Formula & Symmetry & Method & Result \\
\hline
beta-lanthanum disulfide & - & an optimally tuned hybrid with spin-orbit coupling & calculated band-gap energy 1.61 eV \\
Nb$_{2}$SbS$_{10}$ & No. 18 & HSE & m*$_{DOS}$,h (HSE06) 7.09 mₑ; HSE06 hole complexity factor 2.4; smallest eigenvalue of the HSE06 hole effective mass tensor 2.08 mₑ; HSE06 hole effective mass along the heaviest direction 42.78 mₑ; HSE06 minimum direct VB1–VB2 splitting near the VBM 0.00 eV; assured hole Fermi surface complexity factor (HSE06) 2.4 \\
Tl$_{3}$SbS$_{3}$ & No. 160 & r2SCAN+rVV10 & magnetization M 0.00 μB/atom \\
AlZr$_{4}$C$_{3}$ & No. 194 & r²SCAN & magnetization M 0.00 μB/atom \\